Computed values

Crystal	Case	Theory	Remark	Minimum segregation energy over all sites, relative to an interstitial site in bulk Cu (negative if bound) [eV]
C dopant in an asymmetrical Σ9 [1-10] (111)/(-1-15) tilt grain boundary of FCC Cu	one solute per 1.00 nm² of boundary area	RPBE	the same calculation in r2SCAN missed its lab check	-0.48